Relaxed structures from a DFT study of a W vacancy near the interface of amorphous HfO2 on monolayer WSe2

They can include metastable forms and reference structures, such as a clean host or a free molecule. Learned potentials proposed many of the starting structures, and made any amorphous part.

A periodic cell (H8Hf50O104Se32W15, charge +1, net moment 1 μB), relaxed in HSE06+D3(BJ):
209
Lattice="13.1978 0 0 0 11.4296 0 0 0 20.1295" pbc="T T T"
Se 8.878 0.741 1.528
Se 12.147 0.729 1.529
Se 10.498 3.574 1.497
Se 8.767 6.354 1.507
Se 10.425 9.28 1.546
Se 2.148 0.697 1.645
Se 3.756 3.53 1.618
Se 7.068 3.479 1.585
Se 0.527 3.567 1.586
Se 5.412 6.371 1.559
Se 12.086 6.425 1.562
Se 2.142 6.451 1.598
Se 0.535 9.284 1.593
Se 7.17 9.263 1.571
Se 3.821 9.347 1.678
Se 5.476 0.678 1.781
W 8.753 8.24 3.144
W 12.06 2.605 3.225
W 8.873 2.651 3.16
W 7.111 5.433 3.181
W 0.496 5.478 3.237
W 3.759 5.451 3.235
W 10.421 5.453 3.185
W 5.482 8.262 3.224
W 12.064 8.325 3.217
W 10.524 11.229 3.179
W 2.129 2.6 3.287
W 5.366 2.636 3.313
W 2.159 8.342 3.276
W 0.495 11.172 3.277
W 3.756 11.247 3.354
Se 8.68 0.649 4.607
Se 7.158 3.528 4.836
Se 5.452 6.354 4.83
Se 8.755 6.38 4.834
Se 7.089 9.252 4.772
Se 10.358 9.291 4.817
Se 12.05 0.727 4.922
Se 0.473 3.587 4.906
Se 3.73 3.6 4.942
Se 10.43 3.574 4.878
Se 2.126 6.426 4.896
Se 12.033 6.426 4.881
Se 0.485 9.26 4.924
Se 3.853 9.267 4.926
Se 2.087 0.719 4.984
Se 5.403 0.816 5.033
H 5.738 6.711 7.082
O 5.44 3.47 7.24
H 2.709 5.604 7.347
H 8.455 6.991 7.353
H 0.34 0.349 7.567
O 3.479 6.072 7.682
O 0.112 10.842 7.673
O 0.902 2.089 7.767
O 10.943 2.505 7.803
O 6.072 6.328 7.898
Hf 5.908 1.723 8.037
O 8.361 7.705 7.99
O 2.787 9.388 8.176
O 3.973 0.977 8.279
O 7.919 1.341 8.408
O 13.057 5.042 8.459
O 1.012 7.669 8.546
Hf 12.644 3.171 8.623
Hf 4.961 4.705 8.732
O 11.9 8.624 8.897
O 5.98 11.149 8.909
O 10.639 6.385 9.012
Hf 2.353 1.898 9.09
O 3.126 3.81 9.14
Hf 2.97 7.532 9.109
Hf 0.614 9.641 9.101
Hf 9.867 2.012 9.323
Hf 9.967 8.247 9.31
O 4.968 8.54 9.315
Hf 4.036 10.488 9.273
Hf 12.698 6.687 9.549
Hf 6.787 7.484 9.486
O 8.731 3.734 9.585
O 5.774 2.899 9.668
O 9.816 11.21 9.693
O 8.068 9.191 9.835
O 2.058 11.4 9.805
Hf 7.755 11.223 9.853
O 0.791 2.915 10.231
O 6.46 5.465 10.184
O 4.072 6.081 10.199
O 11.687 1.338 10.263
O 11.263 3.644 10.312
Hf 9.878 5.176 10.575
O 1.614 6.225 10.605
O 2.219 9.032 10.608
O 8.759 7.032 10.714
O 13 10.574 10.906
O 8.329 1.445 11.05
Hf 7.247 3.316 11.002
Hf 2.311 4.338 11.02
O 3.14 2.13 11.116
O 13.089 8.011 11.183
O 10.45 8.979 11.21
O 4.269 10.761 11.334
Hf 11.104 11.107 11.322
O 11.521 6.074 11.372
O 6.346 7.842 11.568
O 7.041 10.49 11.678
Hf 12.583 2.626 11.805
Hf 1.63 10.984 11.827
Hf 5.193 6.063 11.894
O 8.794 4.34 12.086
Hf 1.688 7.721 12.117
Hf 8.417 8.748 12.065
O 6.247 1.887 12.274
Hf 4.345 1.269 12.403
O 0.826 4.202 12.392
O 3.714 4.699 12.383
O 6.275 4.42 12.525
O 3.782 7.805 12.467
Hf 5.241 9.364 12.6
O 0.707 1.228 12.657
O 11.216 1.219 12.735
Hf 11.668 7.639 12.65
O 9.337 10.654 12.879
Hf 7.598 0.51 13.117
O 1.321 9.476 13.162
O 2.897 0.163 13.325
O 11.728 3.681 13.337
O 9.709 8.052 13.509
O 0.414 7.027 13.562
O 5.561 11.284 13.615
O 7.109 8.927 13.69
O 11.894 9.486 13.685
O 8.529 2.239 13.767
Hf 7.823 4.217 13.909
O 3.656 2.465 13.968
Hf 13.166 5.015 14.129
O 7.957 6.213 14.092
O 11.398 6.179 14.137
O 5.213 6.303 14.056
Hf 10.49 2.37 14.256
Hf 4.281 4.339 14.413
Hf 1.842 1.533 14.45
O 2.701 5.569 14.632
O 4.777 8.987 14.631
O 0.639 3.106 14.85
Hf 10.223 10.001 14.774
O 6.233 3.853 15.076
O 9.566 4.235 15.139
Hf 6.606 7.53 15.072
Hf 0.327 9.408 15.06
O 7.657 11.351 15.107
Hf 9.718 6.477 15.157
O 10.195 0.623 15.3
Hf 3.478 7.274 15.264
O 1.212 11.232 15.44
Hf 5.609 10.723 15.562
O 2.016 8.56 15.787
O 10.163 8.324 15.941
O 11.914 10.296 16.027
O 11.462 2.576 16.111
O 13.097 5.169 16.155
O 7.928 6.86 16.42
O 5.174 7.086 16.407
O 2.267 2.059 16.469
O 4.219 3.951 16.521
O 6.642 9.35 16.614
O 6.055 1.113 16.659
O 4.001 11.06 16.827
Hf 8.286 0.741 16.943
O 8.114 2.824 16.893
Hf 0.203 3.205 16.906
O 12.863 7.997 16.868
Hf 11.375 0.553 17.137
Hf 6.18 3.365 17.064
O 10.143 5.809 17.103
O 2.942 6.597 17.105
O 9.604 10.579 17.169
Hf 10.063 3.695 17.27
Hf 1.933 0.142 17.402
O 0.062 1.175 17.593
Hf 10.784 8.885 17.797
Hf 12.354 6.115 17.912
Hf 1.658 7.997 17.852
O 9.947 1.655 18.006
O 6.44 5.116 18.029
Hf 3.196 3.099 18.063
O 11.87 4.087 18.177
Hf 4.724 6.461 18.224
Hf 8.158 6.412 18.285
O 1.369 9.946 18.316
Hf 5.07 0.482 18.43
O 1.406 3.757 18.358
O 7.301 0.025 18.554
O 8.847 8.346 18.606
Hf 7.054 9.403 18.578
O 5.205 2.559 18.66
O 11.744 10.517 18.707
O 3.096 1.12 18.789
H 12.699 10.382 18.846
O 0.776 6.605 18.903
O 11.236 7.38 18.948
O 6.444 7.461 18.906
O 8.969 4.548 18.951
O 3.586 8.051 18.994
O 3.614 4.948 19.152
H 2.694 5.261 19.21
H 4.09 8.881 19.189
O 5.249 10.084 19.202
H 8.378 3.962 19.432

A periodic cell (H8Hf50O104Se32W15, charge +1, net moment 3 μB), relaxed in HSE06+D3(BJ):
209
Lattice="13.1978 0 0 0 11.4296 0 0 0 20.1295" pbc="T T T"
Se 10.412 3.511 1.508
Se 5.34 6.31 1.543
Se 8.685 6.348 1.524
Se 8.723 0.627 1.615
Se 2.035 0.65 1.598
Se 12.027 0.655 1.56
Se 7.012 3.433 1.566
Se 0.435 3.502 1.578
Se 3.653 3.495 1.585
Se 2.066 6.384 1.592
Se 12.008 6.358 1.567
Se 0.448 9.221 1.593
Se 10.364 9.211 1.555
Se 3.727 9.275 1.644
Se 5.332 0.662 1.696
Se 7.046 9.271 1.659
W 5.276 2.596 3.246
W 8.8 2.574 3.171
W 11.978 2.551 3.231
W 0.425 5.408 3.233
W 3.693 5.397 3.23
W 7.031 5.384 3.174
W 10.34 5.394 3.188
W 5.392 8.192 3.196
W 8.729 8.221 3.199
W 11.989 8.259 3.228
W 10.419 11.105 3.213
W 2.051 2.537 3.266
W 2.081 8.276 3.262
W 0.428 11.119 3.271
W 3.632 11.188 3.3
Se 8.659 0.635 4.722
Se 7.069 3.461 4.805
Se 5.385 6.308 4.834
Se 8.676 6.319 4.842
Se 7.026 9.232 4.76
Se 5.358 0.695 4.874
Se 11.975 0.662 4.919
Se 0.404 3.52 4.9
Se 3.665 3.524 4.922
Se 10.351 3.522 4.884
Se 2.054 6.363 4.89
Se 11.965 6.35 4.88
Se 0.423 9.202 4.917
Se 3.774 9.219 4.894
Se 10.333 9.209 4.879
Se 2.014 0.665 4.971
H 5.751 6.732 7.08
O 5.444 3.46 7.244
H 2.741 5.644 7.313
H 8.482 7.004 7.35
H 0.362 0.364 7.56
O 3.507 6.095 7.68
O 0.141 10.857 7.674
O 0.934 2.103 7.766
O 10.975 2.518 7.813
O 6.098 6.345 7.889
O 8.39 7.717 7.989
Hf 5.944 1.747 8.085
O 2.817 9.4 8.178
O 4.006 0.986 8.265
O 7.951 1.361 8.43
O 13.088 5.06 8.462
O 1.038 7.685 8.547
Hf 12.678 3.189 8.62
Hf 4.98 4.726 8.725
O 11.928 8.64 8.901
O 6.011 11.167 8.927
O 10.669 6.398 9.019
Hf 2.384 1.911 9.085
O 3.154 3.822 9.136
Hf 2.992 7.545 9.114
Hf 0.641 9.658 9.101
Hf 9.906 2.029 9.336
Hf 9.997 8.26 9.311
O 4.995 8.55 9.319
Hf 4.063 10.5 9.274
Hf 6.816 7.497 9.484
O 8.761 3.749 9.596
Hf 12.728 6.702 9.553
O 5.801 2.924 9.685
O 9.85 11.227 9.704
O 8.099 9.205 9.836
O 2.091 11.414 9.801
Hf 7.792 11.236 9.864
O 0.823 2.929 10.23
O 6.481 5.488 10.176
O 4.086 6.079 10.2
O 11.722 1.351 10.275
O 11.293 3.656 10.313
Hf 9.911 5.192 10.583
O 1.635 6.242 10.606
O 2.244 9.045 10.61
O 8.787 7.044 10.716
O 13.033 10.588 10.908
Hf 7.286 3.332 11.016
Hf 2.341 4.356 11.015
O 8.359 1.458 11.066
O 3.171 2.141 11.111
O 13.114 8.026 11.187
O 10.477 8.992 11.213
O 4.287 10.774 11.337
Hf 11.138 11.118 11.332
O 11.553 6.086 11.38
O 6.374 7.856 11.567
O 7.067 10.504 11.681
Hf 12.616 2.64 11.808
Hf 1.666 10.997 11.827
Hf 5.218 6.078 11.893
O 8.827 4.356 12.097
Hf 1.71 7.738 12.122
Hf 8.443 8.76 12.067
O 6.272 1.906 12.279
Hf 4.369 1.288 12.409
O 0.856 4.219 12.39
O 3.744 4.707 12.384
O 6.312 4.443 12.522
O 3.809 7.817 12.459
Hf 5.266 9.377 12.597
O 0.738 1.242 12.655
O 11.246 1.232 12.743
Hf 11.692 7.654 12.654
O 9.361 10.669 12.882
Hf 7.623 0.527 13.118
O 1.349 9.492 13.163
O 2.924 0.178 13.332
O 11.755 3.698 13.336
O 9.733 8.067 13.512
O 0.435 7.048 13.568
O 5.584 11.3 13.611
O 7.133 8.939 13.691
O 11.916 9.505 13.684
O 8.551 2.257 13.772
Hf 7.846 4.234 13.919
O 3.677 2.481 13.972
Hf 13.192 5.032 14.127
O 7.98 6.229 14.101
O 11.421 6.196 14.142
O 5.234 6.318 14.056
Hf 10.515 2.388 14.256
Hf 4.294 4.358 14.417
Hf 1.863 1.546 14.453
O 2.716 5.591 14.624
O 4.798 9.005 14.626
O 0.662 3.122 14.848
Hf 10.245 10.021 14.775
O 6.248 3.874 15.076
O 9.591 4.254 15.141
Hf 6.628 7.545 15.074
Hf 0.344 9.42 15.065
O 7.672 11.369 15.107
Hf 9.741 6.496 15.162
O 10.209 0.642 15.302
Hf 3.499 7.294 15.264
O 1.228 11.249 15.442
Hf 5.622 10.745 15.556
O 2.045 8.585 15.785
O 10.181 8.345 15.944
O 11.931 10.316 16.028
O 11.484 2.592 16.111
O 13.122 5.184 16.153
O 7.947 6.882 16.43
O 5.194 7.107 16.408
O 2.283 2.078 16.472
O 4.235 3.971 16.523
O 6.658 9.365 16.602
O 6.069 1.137 16.654
O 4.016 11.08 16.823
Hf 8.301 0.767 16.938
O 8.129 2.848 16.887
Hf 0.223 3.223 16.906
O 12.893 8.014 16.851
Hf 11.391 0.573 17.14
Hf 6.195 3.386 17.066
O 10.164 5.829 17.105
O 2.96 6.611 17.1
O 9.614 10.599 17.169
Hf 10.083 3.715 17.27
Hf 1.945 0.16 17.405
O 0.078 1.192 17.596
Hf 1.677 8.016 17.846
Hf 10.789 8.909 17.803
Hf 12.373 6.136 17.906
O 9.961 1.677 18.001
O 6.456 5.138 18.032
Hf 3.211 3.116 18.067
O 11.89 4.108 18.172
Hf 4.741 6.481 18.226
Hf 8.172 6.43 18.297
O 1.386 9.963 18.317
Hf 5.083 0.501 18.426
O 1.421 3.772 18.363
O 7.311 0.043 18.543
O 8.858 8.371 18.617
Hf 7.067 9.424 18.553
O 5.221 2.577 18.659
O 11.754 10.536 18.708
O 3.111 1.137 18.79
O 8.987 4.566 18.946
O 0.793 6.625 18.896
O 11.258 7.403 18.941
O 6.46 7.484 18.921
H 12.706 10.403 18.86
O 3.606 8.073 18.978
O 3.628 4.968 19.146
H 2.707 5.281 19.203
H 4.111 8.903 19.175
O 5.265 10.097 19.192
H 8.412 3.978 19.444

A periodic cell (H8Hf50O104Se32W15), relaxed in HSE06+D3(BJ):
209
Lattice="13.1978 0 0 0 11.4296 0 0 0 20.1295" pbc="T T T"
Se 8.916 0.785 1.535
Se 10.515 3.622 1.541
Se 8.805 6.423 1.494
Se 7.153 9.261 1.461
Se 10.46 9.364 1.521
Se 12.224 0.821 1.564
Se 7.121 3.529 1.639
Se 0.587 3.653 1.606
Se 5.445 6.413 1.562
Se 2.193 6.531 1.619
Se 12.142 6.508 1.564
Se 0.586 9.382 1.599
Se 2.216 0.79 1.682
Se 3.824 3.594 1.67
Se 3.849 9.447 1.683
Se 5.587 0.735 1.878
W 8.787 8.334 3.115
W 10.51 11.337 3.125
W 12.126 2.704 3.245
W 7.16 5.512 3.188
W 10.472 5.55 3.176
W 5.526 8.342 3.169
W 12.105 8.422 3.205
W 2.175 2.687 3.324
W 8.907 2.703 3.252
W 3.808 5.532 3.262
W 0.544 5.563 3.252
W 2.2 8.43 3.287
W 0.558 11.256 3.299
W 5.441 2.714 3.367
W 3.811 11.339 3.401
Se 7.161 9.416 4.667
Se 8.771 0.832 4.761
Se 5.512 6.475 4.827
Se 8.811 6.484 4.812
Se 10.378 9.392 4.776
Se 12.062 0.799 4.905
Se 7.207 3.65 4.892
Se 0.519 3.683 4.936
Se 10.501 3.706 4.887
Se 2.169 6.519 4.91
Se 12.072 6.532 4.874
Se 0.519 9.34 4.93
Se 3.918 9.336 4.923
Se 2.125 0.803 5.017
Se 3.781 3.687 4.972
Se 5.429 0.883 5.118
H 5.778 6.639 7.07
O 5.444 3.457 7.264
H 2.741 5.616 7.271
H 8.437 7.003 7.328
H 0.318 0.328 7.566
O 3.484 6.051 7.698
O 0.089 10.826 7.704
O 0.89 2.066 7.778
O 10.924 2.491 7.81
O 6.08 6.285 7.913
Hf 5.894 1.69 8.016
O 8.345 7.694 7.992
O 2.767 9.366 8.19
O 3.96 0.952 8.299
O 7.904 1.317 8.423
O 13.041 5.015 8.478
Hf 12.628 3.143 8.624
O 1 7.64 8.556
Hf 4.955 4.673 8.75
O 11.887 8.597 8.904
O 5.968 11.119 8.91
O 10.622 6.359 9.016
Hf 2.339 1.872 9.099
Hf 2.96 7.504 9.108
Hf 0.604 9.614 9.109
O 3.115 3.784 9.157
Hf 9.846 1.985 9.318
Hf 9.953 8.222 9.309
O 4.959 8.518 9.315
Hf 4.025 10.463 9.279
Hf 6.773 7.457 9.488
O 8.715 3.706 9.592
Hf 12.682 6.661 9.554
O 5.761 2.863 9.678
O 9.798 11.181 9.693
O 8.054 9.165 9.844
O 2.045 11.375 9.819
Hf 7.737 11.198 9.857
O 0.776 2.886 10.238
O 6.451 5.433 10.203
O 4.071 6.075 10.206
O 11.674 1.31 10.255
O 11.247 3.617 10.322
Hf 9.861 5.148 10.578
O 1.608 6.197 10.614
O 2.206 9.007 10.62
O 8.744 7.005 10.714
O 12.981 10.545 10.915
Hf 7.227 3.284 11.005
Hf 2.295 4.308 11.027
O 8.315 1.414 11.06
O 3.124 2.104 11.128
O 13.078 7.981 11.189
O 10.437 8.953 11.211
O 4.266 10.733 11.339
Hf 11.085 11.083 11.318
O 11.505 6.049 11.376
O 6.333 7.817 11.574
O 7.028 10.463 11.686
Hf 12.565 2.598 11.803
Hf 1.609 10.953 11.836
Hf 5.186 6.038 11.902
O 8.777 4.317 12.091
Hf 1.679 7.693 12.123
Hf 8.405 8.721 12.067
O 6.233 1.855 12.284
Hf 4.332 1.236 12.406
O 0.81 4.172 12.395
O 3.703 4.675 12.383
O 6.255 4.384 12.537
O 3.769 7.781 12.484
Hf 5.233 9.337 12.61
O 0.689 1.198 12.662
O 11.196 1.198 12.725
Hf 11.656 7.613 12.654
O 9.327 10.626 12.879
Hf 7.587 0.481 13.123
O 1.306 9.444 13.168
O 2.883 0.132 13.327
O 11.712 3.656 13.335
O 9.698 8.024 13.509
O 0.403 6.994 13.565
O 5.551 11.253 13.626
O 7.101 8.899 13.697
O 11.883 9.452 13.695
O 8.514 2.213 13.771
Hf 7.81 4.193 13.913
O 3.644 2.436 13.97
Hf 13.151 4.986 14.127
O 7.945 6.189 14.094
O 11.385 6.152 14.138
O 5.207 6.278 14.059
Hf 10.476 2.345 14.255
Hf 4.276 4.308 14.412
Hf 1.829 1.503 14.452
O 2.695 5.537 14.63
O 4.773 8.957 14.639
O 0.623 3.074 14.846
Hf 10.21 9.974 14.779
O 6.224 3.829 15.083
O 9.553 4.209 15.137
Hf 6.6 7.508 15.09
Hf 0.313 9.368 15.075
O 7.655 11.323 15.112
Hf 9.706 6.448 15.161
O 10.207 0.593 15.281
Hf 3.473 7.243 15.261
O 1.196 11.204 15.439
Hf 5.606 10.687 15.574
O 2.022 8.538 15.782
O 10.149 8.295 15.944
O 11.902 10.259 16.037
O 11.449 2.554 16.107
O 13.092 5.14 16.149
O 7.92 6.815 16.426
O 5.162 7.047 16.407
O 2.255 2.034 16.464
O 4.208 3.923 16.521
O 6.632 9.316 16.628
O 6.044 1.088 16.656
O 12.874 7.962 16.841
O 3.989 11.037 16.82
O 8.101 2.799 16.891
Hf 0.191 3.178 16.904
Hf 8.269 0.716 16.955
Hf 11.365 0.528 17.13
Hf 6.17 3.341 17.072
O 10.144 5.779 17.097
O 2.929 6.564 17.1
O 9.592 10.559 17.15
Hf 10.051 3.67 17.273
Hf 1.922 0.115 17.399
O 0.05 1.148 17.587
Hf 1.652 7.967 17.848
Hf 10.755 8.867 17.802
Hf 12.345 6.09 17.902
O 9.934 1.627 17.992
O 6.423 5.087 18.037
Hf 3.183 3.074 18.064
O 11.863 4.061 18.169
Hf 4.706 6.43 18.229
Hf 8.139 6.387 18.3
O 1.357 9.917 18.301
Hf 5.057 0.461 18.426
O 1.393 3.73 18.351
O 7.28 -0.001 18.552
O 8.833 8.325 18.59
Hf 7.032 9.375 18.624
O 5.19 2.535 18.659
O 11.719 10.501 18.703
O 3.083 1.096 18.782
O 8.963 4.528 18.945
O 0.766 6.577 18.892
O 6.424 7.43 18.883
O 11.23 7.358 18.931
H 12.668 10.369 18.869
O 3.573 8.025 18.986
O 3.597 4.917 19.154
H 2.679 5.232 19.231
H 4.069 8.857 19.192
O 5.215 10.065 19.19
H 8.42 3.947 19.486

A periodic cell (H8Hf50O104Se32W15, charge -1, net moment 1 μB), relaxed in HSE06+D3(BJ):
209
Lattice="13.1978 0 0 0 11.4296 0 0 0 20.1295" pbc="T T T"
Se 8.917 0.806 1.504
Se 10.488 3.628 1.523
Se 8.741 6.424 1.487
Se 7.081 9.304 1.496
Se 10.387 9.363 1.542
Se 12.185 0.813 1.558
Se 7.075 3.505 1.624
Se 0.541 3.641 1.599
Se 5.387 6.409 1.566
Se 2.139 6.511 1.623
Se 12.088 6.503 1.552
Se 0.52 9.368 1.604
Se 2.175 0.768 1.686
Se 3.761 3.587 1.653
Se 3.761 9.417 1.669
Se 5.512 0.738 1.83
W 8.702 8.316 3.137
W 10.482 11.333 3.127
W 8.891 2.696 3.224
W 12.084 2.697 3.235
W 0.484 5.549 3.247
W 7.109 5.493 3.176
W 10.424 5.544 3.165
W 5.434 8.349 3.171
W 12.04 8.403 3.206
W 2.128 2.679 3.317
W 5.366 2.678 3.334
W 3.757 5.51 3.26
W 2.139 8.409 3.288
W 0.506 11.25 3.297
W 3.766 11.271 3.391
Se 7.117 9.399 4.672
Se 8.765 0.843 4.753
Se 7.162 3.604 4.847
Se 5.466 6.464 4.819
Se 8.755 6.452 4.811
Se 10.319 9.389 4.777
Se 12.025 0.796 4.903
Se 0.471 3.668 4.929
Se 10.458 3.702 4.873
Se 2.11 6.492 4.904
Se 12.013 6.518 4.871
Se 0.455 9.327 4.922
Se 3.841 9.304 4.936
Se 2.095 0.782 4.999
Se 3.736 3.663 4.964
Se 5.415 0.849 5.083
H 2.87 5.733 7.097
H 5.856 6.616 7.051
O 5.452 3.454 7.255
H 8.461 7.054 7.305
H 0.355 0.322 7.546
O 3.535 6.074 7.702
O 0.121 10.825 7.706
O 0.918 2.05 7.771
O 10.925 2.524 7.785
O 6.138 6.282 7.912
Hf 5.914 1.685 7.981
O 8.378 7.717 7.997
O 2.792 9.361 8.199
O 3.99 0.945 8.301
O 7.922 1.326 8.416
O 13.054 4.996 8.501
O 1.024 7.634 8.548
Hf 12.648 3.115 8.605
Hf 4.988 4.675 8.735
O 11.915 8.599 8.908
O 5.995 11.116 8.91
O 10.65 6.359 9.029
Hf 2.368 1.868 9.092
O 3.152 3.774 9.143
Hf 2.979 7.494 9.107
Hf 0.637 9.611 9.1
Hf 9.861 2.005 9.291
Hf 9.986 8.221 9.314
O 4.988 8.509 9.33
Hf 4.052 10.46 9.284
Hf 6.808 7.465 9.487
O 8.731 3.722 9.594
Hf 12.714 6.653 9.556
O 5.798 2.868 9.662
O 9.818 11.21 9.669
O 2.079 11.373 9.825
O 8.09 9.179 9.861
Hf 7.755 11.213 9.858
O 11.752 1.317 10.151
O 0.818 2.897 10.219
O 6.47 5.455 10.205
O 4.074 6.049 10.209
O 11.256 3.606 10.321
Hf 9.887 5.149 10.591
O 1.623 6.198 10.603
O 2.231 9.002 10.623
O 8.78 7.014 10.724
O 13.008 10.54 10.902
Hf 7.246 3.285 11.003
Hf 2.339 4.317 11.003
O 8.326 1.425 11.055
O 3.159 2.109 11.124
O 13.104 7.978 11.191
O 10.471 8.975 11.216
O 4.291 10.733 11.345
Hf 11.124 11.116 11.254
O 11.536 6.04 11.386
O 6.37 7.824 11.586
O 7.044 10.474 11.692
Hf 12.604 2.612 11.763
Hf 1.632 10.932 11.842
Hf 5.212 6.045 11.899
O 8.802 4.313 12.102
Hf 1.71 7.689 12.127
Hf 8.44 8.746 12.072
O 6.254 1.865 12.303
Hf 4.35 1.24 12.415
O 0.849 4.165 12.377
O 3.736 4.67 12.378
O 6.287 4.397 12.53
O 3.804 7.781 12.488
O 0.696 1.184 12.644
O 11.184 1.252 12.601
Hf 5.271 9.349 12.613
Hf 11.691 7.611 12.657
O 9.336 10.623 12.893
Hf 7.604 0.484 13.147
O 1.341 9.424 13.168
O 2.898 0.131 13.328
O 11.735 3.666 13.299
O 9.733 8.035 13.523
O 0.425 6.98 13.552
O 5.565 11.255 13.636
O 7.152 8.918 13.713
O 11.942 9.416 13.747
O 8.553 2.21 13.785
Hf 7.822 4.186 13.921
O 3.647 2.436 13.974
Hf 13.173 4.978 14.101
O 7.962 6.184 14.116
O 11.401 6.151 14.142
O 5.237 6.277 14.063
Hf 10.52 2.344 14.21
Hf 1.823 1.491 14.448
Hf 4.272 4.312 14.406
O 2.704 5.556 14.596
O 4.83 8.96 14.637
O 0.607 3.048 14.819
Hf 10.259 9.927 14.775
O 10.488 0.527 15.101
O 6.22 3.815 15.076
O 9.564 4.212 15.143
Hf 6.619 7.52 15.091
Hf 0.35 9.307 15.129
O 7.634 11.422 15.146
Hf 9.724 6.441 15.175
Hf 3.512 7.258 15.24
O 1.17 11.211 15.437
Hf 5.596 10.712 15.603
O 2.168 8.63 15.767
O 10.167 8.266 15.991
O 11.43 2.569 16.093
O 13.106 5.104 16.109
O 11.923 10.13 16.167
O 7.925 6.848 16.448
O 5.184 7.072 16.413
O 2.237 2.043 16.457
O 4.191 3.942 16.517
O 6.013 1.108 16.718
O 13.109 7.82 16.653
O 6.614 9.376 16.685
O 3.974 11.065 16.832
O 8.07 2.82 16.913
Hf 0.175 3.171 16.888
Hf 11.365 0.53 17.043
Hf 8.194 0.737 17.042
O 9.539 10.616 16.98
Hf 6.139 3.345 17.073
O 10.136 5.784 17.108
O 2.946 6.542 17.06
Hf 10.045 3.684 17.264
Hf 1.896 0.109 17.392
O 0.026 1.141 17.57
Hf 12.381 6.128 17.816
Hf 1.69 7.955 17.816
O 9.916 1.61 17.928
Hf 10.585 8.953 17.858
O 6.415 5.094 18.028
Hf 3.149 3.087 18.061
O 11.86 4.089 18.13
Hf 4.689 6.412 18.218
O 1.359 3.731 18.344
Hf 8.098 6.386 18.319
O 1.345 9.898 18.258
Hf 5.002 0.49 18.478
O 7.246 0.004 18.633
O 8.774 8.366 18.638
O 5.148 2.566 18.669
Hf 6.933 9.38 18.716
O 11.526 10.603 18.746
O 3.039 1.113 18.784
O 11.318 7.466 18.82
O 8.948 4.539 18.94
O 0.771 6.575 18.857
O 6.393 7.418 18.901
O 3.577 8.001 18.975
H 12.44 10.47 19.026
O 3.559 4.924 19.143
H 2.646 5.249 19.242
H 4.048 8.84 19.206
O 5.127 10.076 19.211
H 8.432 3.964 19.514
